Simulation summary

We ran DFT (r2SCAN) on a (10-10) film of CsVMo2O8 (about 15 Å thick) and found that its net magnetization is 0.17 μB/atom. When a thin (100)-oriented layer of BaInP (thickness ≈ 8 Å, indices referred to the ordered cell, Ca substituted for the outermost Ba) is calculated with HSEsol, the work function φ is 4.03 eV. When CrV3 (No. 12) is calculated with DFT-PBEsol, the Debye temperature (elastic) is 343.3 K. We ran MACE-MPA-0 (machine-learned potential) on a neutral Ca self-interstitial (Ca_i) in AlCa2Ge4Pt3 (No. 115) (30-atom supercell, elemental reference states) and found that its ΔEf is 2.21 eV. We ran DFT (r2SCAN) on the (100) Nb3Ru5Ti2 surface (No. 12) (film 19.4 angstroms in thickness) and found that its work function φ is 3.96 eV. We ran hybrid DFT (HSE06) on the (010) surface of MnFe2Co3 (Cmmm) (8.0 Å film) and found that its average DOS within approximately ±0.2 eV of the Fermi level is 0.324 states/eV per atom, its spin polarisation in the vicinity of the Fermi level is -29.46 % and its largest local spin magnetic moment μ_spin is 3.927 Bohr magnetons. We ran LAK on Zr2Rh25 (R-3m) (far pair) and found that its average DOS within approximately ±0.4 eV of the Fermi level is 1.217 states/eV per atom. When the (010) Ga2Rh2Sr surface (No. 70) (film 10.5 angstroms in thickness) is calculated with DFT (r2SCAN), the work function φ is 3.93 eV. We ran vdW-DF-C09 on the (11-20) Ba2IP surface (No. 166) (film 11.7 angstroms in thickness) (remark: doubtful: it includes the strain energy of another functional's geometry) and found that its surface energy is 0.76 J m-2. When C2Hf2SiZr2 (No. 63) is calculated with DFT (r2SCAN), the mean nearest-neighbour (NN) distance of hafnium for a coordination number of 2 is 2.333 Å. When Hf3Se (No. 63) is calculated with DFT (r2SCAN), the average volume per atom is 20.0 Å³/atom. We ran hybrid DFT (HSE06) on the (11-20) BaF6V surface (No. 166) (film 11.1 angstroms in thickness) and found that its mean nearest-neighbor separation is 1.948 Å, its distance between the top and bottom atomic planes of the slab is 9.908 Å and its minimum interatomic distance is 1.787 Å.